Calculated properties

According to r2SCAN ΔSCF, vanadium (V, which isn't a vacancy) on Ge's site in rutile GeO2 (P42/mnm) (charge +1, atom: Ge with 6 O at 1.86 to 1.92 Å, 2.9 Å from the defect) (remark: such values missed their lab check) has a Ge 2p binding energy shift with respect to the pristine bulk of 0.40 eV, an initial-state component of the germanium 2p XPS chemical shift, referenced to the defect-free host of 0.48 eV and a core-hole screening component of the germanium 2p XPS chemical shift vs. the defect-free crystal of -0.08 eV. According to r2SCAN ΔSCF on HSE06 geometries, a Ge atom (bonded to 3 Ge at 2.48 to 2.54 Å; 4.7 Å from the defect's centre; 2.1 Å into the Ge from the interface) at interstitial H (charge -1; 5.0 Å into the Ge from the interface) in a stack of GeO2 on Ge(001) (remark: atoms' shifts narrowly missed their lab check; one small model of the interface) has a Ge 2p XPS chemical shift from the mean binding energy inside the defect-free germanium of -0.82 eV.